Simulation summary

When an arsenic vacancy defect in SrMg2As2 in P-3m1, #164 is calculated with HSE06 (remark: further charges may be stable), the double donor level (2+/+) above E_v is 0.31 eV, the double donor level (2+/+) below E_c is 1.64 eV, the donor level (+/0) above E_v is 1.92 eV and the donor level (+/0) below E_c is 0.03 eV.
When a calcium vacancy defect in CaZr2TeO8 in Cmmm, #65 is calculated with r²SCAN with HSE06 band edges (remark: further charges may be stable), the transition level (2+/0) above E_v is 0.71 eV, the transition level (2+/0) below E_c is 3.23 eV, the double acceptor level (-/2-) above E_v is 1.39 eV and the double acceptor level (-/2-) below E_c is 2.55 eV.
We ran r²SCAN with HSE06 band edges on interstitial H in HgGa4P4Se in R3m and found that its transition level (+/-) above E_v is 1.20 eV and its transition level (+/-) below E_c is 0.44 eV.
When the hydrogen interstitial in Sr2In2O5 in C2/m, #12 is calculated with r²SCAN with HSE06 band edges, the donor level (+/0) above E_v is 3.01 eV and the donor level (+/0) below E_c is 0.02 eV.